Calculated properties

Formula & Symmetry & Theory & Result \\
\hline
TlC$_4$O$_2$F$_2$ & No. 2 & r²SCAN+rVV10 & volumetric mass density 4.69 g cm⁻³; formation energy with respect to competing phases 262 meV atom⁻¹; cohesion energy 5.42 eV/atom \\
CsAgCl$_2$ & No. 152 & r²SCAN & volumetric mass density 3.54 g cm⁻³; formation energy with respect to competing phases 34 meV atom⁻¹; cohesion energy 2.98 eV/atom \\
NaAu(IO$_3$)$_4$ & No. 1 & GGA-PBE & volumetric mass density 4.95 g cm⁻³; formation energy with respect to competing phases 6 meV atom⁻¹; cohesion energy 3.00 eV/atom \\
BaMnO2 & Pna21 & r²SCAN+U+rVV10 & volumetric mass density 5.22 g cm⁻³ \\